When Li3Pb in Fm-3m, #225 (at 3 gigapascals) is calculated with HSEsol, the min. optical phonon freq. at Γ (imag. as negative) is 232.2 cm⁻¹.